formula  space group  system  method  remark  result
Ag1 I1  -  2D form  PBE  -  E_form -0.35 eV atom⁻¹
rhombohedral B2 Hg1 O6 Sr2  R-3m  on the lattice of Ba2HgB2O6  PBE  -  conduction-band effective mass 0.35 m_0
orthorhombic Al1 B3 N4  Imm2  -  r²SCAN  doubtful  m_h* (harmonic average over directions) 1.062 m_0
rhombohedral Mo1 Ni1  R-3m  -  EAM (force field)  -  wavenumber of the lowest-lying optical phonon at the Brillouin zone centre (negative if imaginary) 93.30 1/cm